DFT results

We ran DFT-r2SCAN on monoclinic CuO6SrTe2 in C2/c and found that its rms displacement along one axis at 0 K (Sr) is 0.044 Å, its rms displacement along one axis at 0 K (Cu) is 0.044 Å, its rms displacement along one axis at 0 K (Te) is 0.037 Å and its rms displacement along one axis at 0 K (O) is 0.065 Å. When tetragonal S4SnZn2 in I-42m is calculated with DFT-r2SCAN, the rms displacement along one axis at 0 K (Zn) is 0.049 Å, the rms displacement along one axis at 0 K (Sn) is 0.039 Å and the rms displacement along one axis at 0 K (S) is 0.052 Å. When rhombohedral Hf6O in R-3 is calculated with DFT-r2SCAN, the rms displacement along one axis at 0 K (Hf) is 0.029 Å and the rms displacement along one axis at 0 K (O) is 0.053 Å. We ran DFT-r2SCAN on trigonal BaGeO6Pt in P312 and found that its rms displacement along one axis at 0 K (Ba) is 0.040 Å, its rms displacement along one axis at 0 K (Pt) is 0.028 Å, its rms displacement along one axis at 0 K (Ge) is 0.037 Å and its rms displacement along one axis at 0 K (O) is 0.057 Å. We ran DFT-r2SCAN on wolframite-type InNbO4 and found that its rms displacement along one axis at 0 K (In) is 0.033 Å, its rms displacement along one axis at 0 K (Nb) is 0.032 Å and its rms displacement along one axis at 0 K (O) is 0.055 Å. When orthorhombic CaNbO3 is calculated with DFT-r2SCAN, the rms displacement along one axis at 0 K (Ca) is 0.051 Å, the rms displacement along one axis at 0 K (Nb) is 0.031 Å and the rms displacement along one axis at 0 K (O) is 0.057 Å. We ran DFT-r2SCAN on tetragonal Ba3Sn2 in P4_32_12 and found that its rms displacement along one axis at 0 K (Ba) is 0.045 Å and its rms displacement along one axis at 0 K (Sn) is 0.043 Å. When orthorhombic AgInSbSe4 in Imma is calculated with r2SCAN+rVV10, the rms displacement along one axis at 0 K (Ag) is 0.051 Å, the rms displacement along one axis at 0 K (In) is 0.046 Å, the rms displacement along one axis at 0 K (Sb) is 0.043 Å and the rms displacement along one axis at 0 K (Se) is 0.047 Å.